Calculated properties

r2SCAN+U gives Mn₂FeNbO₆ (R3) (element: Li) a max. Li insertion strain (fully filled) of 4.5 %, an average Li insertion potential of 1.66 V and a Li insertion capacity of 74 mAh/g.